First-principles data

revTPSS predicts that KRhSe2 (potassium rhodium selenide) (R-3m, #166) (remark: doubtful: it includes the strain energy of another functional's geometry) has a heat of formation of -0.71 eV/atom.